{"formula": "CoPtZn₂ (1 1 0)", "sg": "Fm3̄m, no. 225", "case": "4.2 Å thick layer", "xc": "PBEsol+DMFT", "largest long-lived d-shell local moment in the paramagnetic state [μB]": 1.421, "largest instantaneous d-shell magnetic moment [μB]": 1.725, "m*/m_band": 5.893}
{"formula": "Rh₂Co", "case": "(0001) slab, slab thickness ca. 13 Å, Miller indices {111} in the underlying cubic lattice, Ag substitution at the outermost Rh positions", "xc": "PBEsol+DMFT", "largest long-lived d-shell local moment in the paramagnetic state [μB]": 0.936, "largest instantaneous d-shell magnetic moment [μB]": 1.673, "m*/m_band": 1.992}
{"formula": "TiNi₂", "sg": "Fmmm, no. 69", "xc": "PBEsol+DMFT", "largest long-lived d-shell local moment in the paramagnetic state [μB]": 0.114, "largest instantaneous d-shell magnetic moment [μB]": 1.615, "m*/m_band": 1.314}
{"formula": "NiZr", "sg": "I4/mmm, no. 139", "xc": "PBEsol+DMFT", "largest long-lived d-shell local moment in the paramagnetic state [μB]": 0.086, "largest instantaneous d-shell magnetic moment [μB]": 1.048, "m*/m_band": 1.145}
{"formula": "Na2PdZnO4", "sg": "P2/m", "xc": "PBEsol+DMFT", "largest long-lived d-shell local moment in the paramagnetic state [μB]": 0.035, "largest instantaneous d-shell magnetic moment [μB]": 1.101}
{"formula": "MoPt2Ag", "sg": "P4/mmm", "xc": "PBEsol+DMFT", "largest long-lived d-shell local moment in the paramagnetic state [μB]": 0.155, "largest instantaneous d-shell magnetic moment [μB]": 1.783, "m*/m_band": 1.073}
{"formula": "2H-molybdenum disulphide", "case": "Hf dopant on a Mo site (HfMo), 25% Hf doping", "xc": "PBEsol+DMFT", "largest long-lived d-shell local moment in the paramagnetic state [μB]": 0.037, "largest instantaneous d-shell magnetic moment [μB]": 1.737}
{"formula": "FeCo₃Si₄", "sg": "R3, no. 146", "case": "neutral Fe-site vacancy (VFe), 32 atoms/cell", "xc": "PBEsol+DMFT", "largest long-lived d-shell local moment in the paramagnetic state [μB]": 0.300, "largest instantaneous d-shell magnetic moment [μB]": 1.622}